[r2SCAN+U] BaCo3O6 [C2/m], at 600 K: frequency below which heat is carried (50%) = 208 cm-1, frequency below which heat is carried (90%) = 359 cm-1
[r2SCAN] orthorhombic SrCaC₂O₆ [Pmc2₁] (remark: without LO-TO splitting): highest zone-center phonon frequency = 1552 cm⁻¹
[r2SCAN] CuAu-ordered CuInS2 [P-4m2]: specific heat at 300 K = 0.382 J/(g K)
[r2SCAN] cubic Pd₃TlO₄ [Fm-3m]: energy above hull = 0.0 meV/atom, cohesive energy = 3.95 eV/atom, density = 8.77 g/cm³, formation energy with spin-orbit coupling = -0.714 eV/atom [experiment: density 8.83 g/cm³ (cubic, calculated from lattice constant, X-ray density)]
[r2SCAN] cubic PbLi₃ [Fm-3m]: resistivity rise at 300 K = 0.37 % per K, resistivity at 77 K = 2.6 μΩ cm, resistivity of 8nm wire along best of three axes at 300 K = 31 μΩ cm, current weighted mean free path at 300 K = 9.0 nm, Drude lifetime at 300 K = 9.2 fs, electronic thermal conductivity by Wiedemann Franz at 300 K = 47 W/(m K)
[r2SCAN and r2SCAN+rVV10] monoclinic ReO₂F₃ [P2₁/c]: static dielectric constant = 6
[HSE06 + SOC] AuAlTe [C2/m], electrons: highest power factor over relaxation time (300 K) = 5.8 ×10¹⁰ W/(m K² s), highest power factor over relaxation time (600 K) = 21 ×10¹⁰ W/(m K² s), highest power factor over relaxation time (900 K) = 40 ×10¹⁰ W/(m K² s)
[r2SCAN+rVV10 and r2SCAN] antifluorite Rb₂Te [Fm-3m]: electron Frohlich coupling = 2.14, electron polaron binding = 31 meV, electron polaron mass = 0.47 m_e, hole Frohlich coupling = 8.49, mean longitudinal polar phonon = 14 meV